Simulation summary

HSE06 hybrid DFT run on Cu3GaAl2Se6 (C2), P substituting for Se (site 4 of 6), 1 in 12 finished: computed largest spacing between adjacent energy levels near the Fermi level = 1.729 eV, computed E_gap (HOMO-LUMO) = 0.000 eV
HSE03 run on Cd7HgSe8 (P3m1) finished: computed largest spacing between adjacent energy levels near the Fermi level = 0.936 eV, computed E_gap (HOMO-LUMO) = 0.936 eV